Calculations on LaAuSi (space group Immm) with DFT (r2SCAN) yield a density of states at the Fermi energy of 0.28 per eV per atom.
With DFT (r2SCAN), we obtain for Zr2TiIr3 (space group Immm) a density of states at the Fermi energy of 0.31 per eV per atom.
With DFT (r2SCAN), we obtain for Sc3AgAl2 (space group P4/mmm) a density of states at the Fermi energy of 0.67 per eV per atom.
With DFT (r2SCAN), we obtain for Sr2MnPd3Sb4 (space group P-4m2) a density of states at the Fermi energy of 0.31 per eV per atom.
With DFT (r2SCAN), we obtain for Ba2PtSn6 (space group P-3m1) a density of states at the Fermi energy of 0.38 per eV per atom.
Calculations on Sr2Rh3Sb2 (space group C2/m) with DFT (r2SCAN) yield a density of states at the Fermi energy of 0.54 per eV per atom.
With DFT (r2SCAN), we obtain for Mg3Ag4 (space group I4/mmm) a density of states at the Fermi energy of 0.29 per eV per atom.
Calculations on ZrNb2Sb (space group Cmcm) with DFT (r2SCAN) yield a density of states at the Fermi energy of 0.55 per eV per atom.
With DFT (r2SCAN), we obtain for SrLaRh2Ga4 (space group Amm2) a density of states at the Fermi energy of 0.46 per eV per atom.
Calculations on CaPt2Ge3 (space group C2/m) with DFT (r2SCAN) yield a density of states at the Fermi energy of 0.32 per eV per atom.
With DFT (r2SCAN), we obtain for Zr4GeSb (space group P4/mcc) a density of states at the Fermi energy of 0.39 per eV per atom.
With DFT (r2SCAN), we obtain for MgPt3Zn2 (space group P4/mmm) a density of states at the Fermi energy of 0.20 per eV per atom.